[PBE+D3(BJ)] monoclinic TiCdCl₆ [C2, #5], 2D sheet, 2 layers: mean NN distance = 2.392 Å, thickness t measured between outermost atomic centres = 8.682 Å, mean interlayer spacing ⟨d⟩ = 5.853 Å
[PET-OMat-S (machine-learned potential)] monoclinic Ge₄Bi₃SbSe₁₀ [Pm, #6]: highest zone-center phonon frequency of the computed cell = 200.4 cm^-1, mixing energy relative to Ge₂Sb₂Se₅ and Ge₂Bi₂Se₅ in the Cm structure = 0.797 meV atom⁻¹